First-principles data

DD-RSH-CAM predicts that the point defect Rh_{Ta} in ferroelectric lithium metatantalate has a distance from the Rh atom to its nearest neighbour, O (charge -1) of 1.93 Å, a displacement of the Rh atom from the lattice site (charge -1) of 0.08 Å, a distance from the Rh atom to its nearest neighbour, O (charge -2) of 2.01 Å, a displacement of the Rh atom from the lattice site (charge -2) of 0.11 Å, a distance from the Rh atom to its nearest neighbour, O (charge -3) of 2.05 Å and a displacement of the Rh atom from the lattice site (charge -3) of 0.09 Å. r²SCAN predicts that the point defect Rh_{Ti} in rhombohedral barium metatitanate has a distance from the Rh atom to its nearest neighbour, O (charge -1) of 2.07 Å, a displacement of the Rh atom from the lattice site (charge -1) of 0.12 Å, a distance from the Rh atom to its nearest neighbour, O (charge -2) of 2.09 Å and a displacement of the Rh atom from the lattice site (charge -2) of 0.11 Å. DD-RSH-CAM predicts that the point defect Rh_{Hf} in HfO2 (hafnium(IV) oxide) in #137 (remark: this charge state isn't settled) has a distance from the Rh atom to its nearest neighbour, O (charge -3) of 2.00 Å and a displacement of the Rh atom from the lattice site (charge -3) of 1.18 Å. DD-RSH-CAM gives the point defect Rh_{Zr} in HfZrO4 (hafnium zirconate) in #2 (an ordered alloy) (remark: this charge state isn't settled) a distance from the Rh atom to its nearest neighbour, O (charge +5) of 1.84 Å, a displacement of the Rh atom from the lattice site (charge +5) of 0.30 Å, a distance from the Rh atom to its nearest neighbour, O (charge +3) of 1.85 Å, a displacement of the Rh atom from the lattice site (charge +3) of 0.44 Å, a distance from the Rh atom to its nearest neighbour, O (charge +1) of 1.91 Å and a displacement of the Rh atom from the lattice site (charge +1) of 0.29 Å.